First-principles data

At the optB88-vdW//rev-vdW-DF2 level, CO adsorbed on Si-terminated IrSi(011) (b < a < c) precovered with 15.3 Si nm⁻² (1.57 nm² of surface per periodic cell) (remark: the same calculation in rev-vdW-DF2 missed its lab check on clean surfaces; the surface itself rearranges; the layer is metastable) shows an adsorption energy ΔE_ads (exothermic negative) of -1.13 eV and a ΔΔE_ads vs. clean surface (positive = weaker binding) of 0.31 eV.
According to r2SCAN ΔSCF, a vacancy of Se next to interstitial H in zinc-blende ZnSe in F-43m (charge +1, atom: Zn with 3 Se at 2.37 Å, 3.0 Å from the defect) (remark: such values missed their lab check, which had only other elements) has a Zn 2p BE shift vs. pristine crystal of 0.91 eV, an initial-state term of ΔE_B(Zn 2p) (defective minus perfect crystal) of 0.86 eV and a ΔE_B(Zn 2p) due to final-state effects (vs. the pristine host) of 0.05 eV.
According to HSE06 ΔSCF on r2SCAN+rVV10 geometries, an F atom (bonded to Mo, and to Hf of the surface) of intact adsorbed MoF6 on fluorinated (-111) face of monoclinic-phase HfO2 carrying 18.3 fluorine atoms per square nanometer (adsorbed at a surface density of 0.76 × 10¹⁴ per cm²) (remark: not checked against measurements; the surface is metastable, as it has a lower form; a bond of the surface opens) has a chemical shift ΔE_b of the fluorine 1s binding energy relative to fluorine bonded to molybdenum in MoF6 vapour of 0.04 eV.
At the r2SCAN ΔSCF on r2SCAN+rVV10 geometries level, a C atom (bonded to 2 H, O and C; one of 4 alike) of intact adsorbed Si(OEt)4 on bare W(110) slab (adsorbed at a surface density of 0.88 × 10¹⁴ per cm²) (remark: its lab check passed, but had no case like this; partly dissociated, with a bond stretched by over 18%; at best metastable, as a reacted form is lower) shows a C 1s BE (vs. E_F, one-point calibration to experiment) of 286.55 eV.
At the r2SCAN meta-GGA level, a N_As-H_i pair in GaAs (charge 0, C3v symmetry, local vibrational mode: the highest of 4, mainly a stretch of N-H) (remark: the harmonic and anharmonic values are both rough) shows a ν_anh(0→1) of the uncoupled mode of 2529 cm-1, a ν_anh(0→2) of 4601 cm-1, an anharmonically corrected fundamental band position after H-to-D exchange of 1927 cm-1, an anharmonicity-corrected H/D isotopic wavenumber ratio of 1.312 and a relative anharmonic shift from the harmonic wavenumber of -12.5 %.
According to r2SCAN+rVV10//rev-vdW-DF2, the reaction of TiI4(g) with 6 SiH3Cl(g) to give TiSi2(s), SiI4(g), 3 SiH2Cl2(g) and 6 H2(g) (remark: this method missed its lab check, putting depositions too far uphill) has an electronic contribution to the reaction energy of -0.27 eV, a ΔG at 200 °C with each gas at 1 bar of -1.64 eV, a ΔG at 300 °C with each gas at 1 bar of -1.89 eV and a ΔG at 400 °C with each gas at 1 bar of -2.15 eV.
At the harmonic transition-state theory on r2SCAN+rVV10//rev-vdW-DF2 level, the reaction Al(CH3)3F* + RuF4* → Al(CH3)2F* + Ru(CH3)F4* on the Al/Ru-terminated RuAl(110) surface (remark: the same calculation in rev-vdW-DF2 missed its lab check on barriers; the path may not begin at the reactant's pose; the slab's lower magnetic state isn't used; further bonds break past the saddle) shows a log₁₀(k_−1/s⁻¹), reverse step, per site with θ = 1 for each reacting adsorbate, T = 300 °C of -0.5.
At the r2SCAN ΔSCF on r2SCAN+rVV10 geometries level, an O atom (bonded to C and Ru, and to Ru of the surface; O-C 1.39 Å, O-Ru 2.08 Å, O-surface Ru 2.04 Å) of intact adsorbed Ru(acac)3 on bare Ru(0001) slab (adsorbed at a surface density of 0.63 × 10¹⁴ per cm²) (remark: its lab check passed, but had no case like this; partly dissociated, with a bond stretched by over 18%) shows an O 1s BE (vs. E_F, one-point calibration to experiment) of 531.17 eV.
According to r2SCAN meta-GGA, brittle cleavage along a (100) sheet of Si solutes occupying Ti lattice sites in cubic TiN in Fm-3m, cubic (2.79 Si/nm² (1 per 4 in-plane primitive cells), charge-neutral cell, cleaved between planes 2.12 Å apart, Ti and N in the outermost layer of both faces) has a normal traction T_n at rigid opening δ = 2.2 Å of 2.39 GPa.
At the one-shot HSE06 on r2SCAN+rVV10 orbitals and geometries level, a free-standing (001) film of 6 cation layers cut from tetragonal (P42/nmc) Hf0.5Zr0.5O2 (indexed on a 3.6 × 3.6 × 5.2 Å cell, Hf and Zr in alternate planes, with 1 HCl taken up on each face per 26 Å² cell) (remark: not checked against measurements; the film left that phase as it relaxed, and what it became depends on the search; the bare film is only metastable) shows an average adsorption energy E_ads per HCl molecule, referenced to the clean slab (negative if favourable) of -1.911 eV.
According to HSE06 hybrid DFT, Ru on In's site in InAl3As4 in P-43m (an ordered alloy) (remark: less sure for a partly filled d or f shell) has a donor level (0/+) above E_v of 0.80 eV, a donor level (0/+) below E_c of 1.35 eV, an acceptor level (−/0) above E_v of 1.42 eV, an acceptor level (−/0) below E_c of 0.73 eV, a double acceptor level (2−/−) above E_v of 1.81 eV and a double acceptor level (2−/−) below E_c of 0.34 eV.
According to r2SCAN-D4//ωB97X-D3(BJ), the gas-phase dissociative ionization e⁻ + TaCl3(OiPr)2 → TaCl3(OiPr) + OiPr⁺ (rearranged) + 2 e⁻ (remark: not checked against measurements) has a 0 K thermochemical threshold energy of 9.95 eV.
At the B2GP-PLYP-D3(BJ)//ωB97X-D3(BJ) level, the gas-phase ion-pair formation e⁻ + MnCp(CO)(OH2) → MnCp(CO)⁻ + H2O⁺ + e⁻ (remark: not checked against measurements; a ground state's spin is unsure; spin-contaminated) shows a 0 K thermochemical threshold energy of 12.31 eV.
At the DD-r2SCAN + one-dimensional multiphonon theory with HSE06 coupling level, Zn on In's site in bixbyite In2O3 in Ia-3 (on the In site with 6 O neighbours at a mean 2.19 Å, net spin 2 μB at charge +1 and 1 μB at charge 0) (remark: the same atoms are lower as another defect; the carrier moves to other atoms on the way, and a lower barrier may exist; the host also self-traps holes; such values missed their lab check badly, and real capture can be far faster) shows a hole capture cross-section σ_p at room temperature via direct multiphonon emission, defect charge q = 0 before capture of 1.6e-15 cm².
At the HSE06 ΔSCF on r2SCAN geometries level, Sb on Ge's site next to a vacancy of O in rutile GeO2 in P42/mnm (charge +1, atom: O with 2 Ge at 1.86 Å and 1 Sb at 2.03 Å, 2.0 Å from the defect) (remark: such values missed their lab check) shows an O 1s BE shift vs. pristine crystal of 0.21 eV.
According to RPBE, Pd_3 cluster on clean Si-Co-Si-trilayer-terminated CoSi2(111) (most stable structure located, not reacted with the substrate) (remark: the same calculation in r2SCAN+rVV10 missed its lab check) has an energy gain per atom on clustering of isolated adatoms (positive if clustering is favourable) of -0.50 eV and a cluster binding energy per atom with respect to atoms in vacuum (> 0 if bound) of 3.65 eV.
At the DFT (PBEsol) level, orthorhombic HfSi2 in Cmcm, orthorhombic (C49 structure, axes c < a < b, in shear on (010) along [100], other stresses relaxed) (remark: the same calculation in r2SCAN missed its lab check) shows an ideal shear strength (first maximum of the true stress) of 15.8 GPa.
According to r2SCAN molecular dynamics, the recoil ejection of AlF from the surface of clean Al(111) surface after addition of 14.5 F/nm² (outward-normal kick to the whole AlF group, 1 Al-Al and 4 Al-F bonds to the surface, Al 1.46 Å below the highest atom, 0.83 nm² cell, 0 K) (remark: not checked against measurements) has an outward E_kin of AlF2 after escape (estimate for 8.315 eV recoil) of 0.08 eV, an outward E_kin of AlF2 after escape (estimate for 9.903 eV recoil) of 1.59 eV and an outward E_kin of AlF2 after escape (estimate for 11.68 eV recoil) of 2.47 eV.
At the r2SCAN meta-GGA level, Be_Si in hexagonal Ti5Si3 in P6_3/mcm, hexagonal shows a magnetic moment on the Be atom of 0 μ_B, an Ω_rel of -2.5 Å^3, a d_min(Be-Ti) of 2.52 Å and a d_min(Be-Si) of 3.01 Å.
At the LAK on r2SCAN geometries level, cubic SrTiO3 (Pm-3m) with a 6.25% Nb fraction on the Ti sublattice (1.0×10²¹ cm⁻³) (without spin-orbit coupling, periodic arrangement of neutral dopant atoms, undoped bulk r2SCAN cell dimensions) (remark: the same calculation in HSE06 missed its lab check; forms that distort the whole host were lower) shows an optical mass m_opt of the unperturbed host bands filled to the same electron concentration of 0.769 m₀ and an unscreened Drude plasma frequency of the pure host with equivalent rigid-band electron doping of 1.37 eV.
At the r2SCAN meta-GGA level, Be on Ga's site next to F on O's site in beta-Ga2O3 in C2/m (charge 0, on the Ga site with 4 O at 1.84 to 1.87 Å and the O site with 3 Ga at 1.84 to 1.94 Å) shows a ⟨q_Bader⟩ over 2 O atoms at 2.0 Å from the defect centre of -1.42 e, an atoms-in-molecules (AIM) charge of one oxygen atom 2.2 Å from the defect's center of -1.44 e, a ⟨q_Bader⟩ over 2 Ga atoms at 2.8 Å from the defect centre of 2.01 e, a ⟨q_Bader⟩ over 2 Ga atoms at 3.0 Å from the defect centre of 1.91 e, a ⟨q_Bader⟩ over 2 O atoms at 3.1 Å from the defect centre of -1.29 e and a ⟨q_Bader⟩ over 2 O atoms at 3.2 Å from the defect centre of -1.30 e.
According to r2SCAN ΔSCF on r2SCAN+rVV10 geometries, a Cl atom (in Cl3Si; bonded to Si; Cl-Si 2.03 Å; one of 2 alike) of the adsorbed product of the step Si2Cl6 → SiCl3* + SiCl3* (SiCl3 = trichlorosilyl) on clean MgO(100) (adsorbed at a surface density of 0.71 × 10¹⁴ per cm²) (remark: its lab check passed, but had no case like this; the product may have lower forms) has an E_B(Cl 2p3/2) (adsorbate-free surface E_vac = 0, calibrated to one experimental line) of 204.96 eV.
At the HSE06 ΔSCF on r2SCAN+rVV10 geometries level, a Ga atom (in C2H6Ga; bonded to 2 C, and to Ge of the surface) of reacted GaMe3 (split into C2H6Ga (on Ge) and CH3 (on Si)) on clean Si0.5Ge0.5(100)-p(2×2) with buckled dimers (adsorbed at a surface density of 0.82 × 10¹⁴ per cm²) (remark: its lab check passed, but had no case like this; one random arrangement of the alloy; its calibration, in a metal, may not carry over; other products may be lower) shows an E_B(Ga 2p3/2) (adsorbate-free surface E_vac = 0, calibrated to one experimental line) of 1122.06 eV.
According to HSE06 hybrid DFT, Ta on Al's site in wurtzite AlN in P63mc (net spin 1 μB at charge +1 and 2 μB at charge 0) (remark: such energies were too low in their lab check) has a vertical PL energy, conduction band electron captured by the defect at q = +1 of 0.80 eV, a vertical electron photoionization energy of the defect in charge state 0 of 2.34 eV, a vertical emission energy for radiative hole capture at charge state 0 of 3.25 eV and a vertical valence-band-to-defect transition energy, initial charge +1 of 4.79 eV.
At the PBEsol on r2SCAN+rVV10 geometries level, anatase TiO2 (101) (bulk I41/amd, free-standing slab, 6 cation layers) (2×1 supercell, non-passivated, 1 Ca_Ti and 1 V_O in each 39 Å² cell, dopants placed in the outermost cation layer) (remark: the same calculation in r2SCAN+rVV10 missed its lab check) shows an E_seg of Ca from mid-film, negative = favorable of -0.960 eV per Ca.
At the r2SCAN meta-GGA level, near-interface W_Ga in an a-HfO2/a-InGaZnO4 stack (depth in a-InGaZnO4 = 2.8 Å, relative to interface 1) (remark: one site in one model; one charge is only metastable; the glass itself may hold the carrier; a lower state of another sort isn't counted) shows an ε(+3/+2) − E_VBM, a-InGaZnO4 of 1.93 eV and an ε(+3/+1) − E_VBM, a-InGaZnO4 of 1.86 eV.
At the r2SCAN meta-GGA level, brittle cleavage along a (111) sheet of Bi solutes occupying Cu lattice sites in cubic Cu in Fm-3m, cubic (Γ_Bi = 9.04 nm⁻² (1 per 2 primitive 2D cells), cell charge q = 0, cleaved between atomic planes spaced by 2.06 Å) (remark: this method missed its lab check; the guests by themselves already part the crystal) shows a change in relaxed work of separation per Bi atom (bulk-to-surface segregation energy, negative if embrittling) of -1.51 eV and a relaxed (W_sep − W_sep,pure)/W_sep,pure of -69.6 %.
At the PW6B95-D3(BJ)//ωB97X-D3(BJ) level, gaseous RuCl2I2 (remark: a ground state's spin is unsure) shows an E(triplet) − E(singlet) of 10.3 kJ mol⁻¹ and an energy of the quintet relative to the singlet of 25.2 kJ/mol.
According to HISS, an As_Si-Cl_C pair in 4H-SiC (C_h plus Si_h, net spin 0 μB at charge +2, 1 μB at charge +1, metastable at charge +2) (remark: depends on the cell's size) has a mass-weighted atomic displacement between the relaxed +2 and +1 charge states of 1.48 amu^½ Å and a ΔR_max between charge states +2 and +1 of 0.26 Å.
According to r2SCAN+rVV10, the reaction AsHC(CH3)3* → AsH2* + CH2C(CH3)2(g) (β-hydride elimination; the group's β H atom goes to the As atom that bore the alkyl) at the two atoms of one dimer (Si-AsHC(CH3)3 and Si-H) on Si(001)-(2×1):H surface, apart from the reacting sites (cell cross-section 2.36 nm² parallel to the surface) has a difference in zero-point energy between the separated products and the reactant state (products minus reactant) of -0.19 eV.
At the rev-vdW-DF2 level, an ordered monolayer of the thiol C11H24S (R-SH → RS* + H*, R = undecyl, H* on a surface anion) on bare ZnO(10-10) in the wurtzite structure (2.98 molecules/nm², 1 per cell) (remark: this kind of calculation missed its lab check) shows an adlayer thickness from the outermost atom of the uncoated surface to that of the adsorbates, disregarding hydrogen of 9.4 Å.
At the r2SCAN+rVV10 level, Ru_i in rock-salt PbSe (remark: this charge state isn't settled) shows a Ru–Se nearest-neighbour bond length for charge +3 of 2.50 Å, a Ru–Se nearest-neighbour bond length for charge +2 of 2.54 Å and a Ru–Se nearest-neighbour bond length for charge +1 of 2.54 Å.